NbN in P-6m2, C migration by the interstitial mechanism, at rest C takes a site of N and pushes that atom out, at the highest saddle for diffusion within the (001) plane, C next to 2 N
functional: DFT (r2SCAN)
lower local-mode energy ħω_⊥ of carbon transverse to the path (frozen host): 62 meV
energy ħω of the higher of the two C modes transverse to the diffusion path (frozen lattice): 99 meV

Nb$_2$N in P$\bar{3}$1m, interstitial carbon diffusion, at rest C takes a site of N and pushes that atom out, at the highest saddle for diffusion in three dimensions, C next to 4 Nb, host N displaced off the lattice sites
functional: DFT (r2SCAN)
lower local-mode energy ħω_⊥ of carbon transverse to the path (frozen host): 26 meV
energy ħω of the higher of the two C modes transverse to the diffusion path (frozen lattice): 118 meV